Computed values

a free-standing (100) film of 6 cation layers cut from θ (C2/m) Al2O3, indexed on a 11.8 × 2.9 × 5.6 Å cell, 2×1 cell, with 1 H2O taken up on each face per 33 Å² cell by PBEsol on r2SCAN+rVV10 geometries (remark: not checked against measurements) → total energy referenced to the bulk alpha phase (corundum structure, R-3c) and isolated H2O molecules (T = 0 K) 160.9 meV per cation, energy of the crystal that it was cut from relative to the bulk α (corundum, R-3c) phase 94.7 meV per cation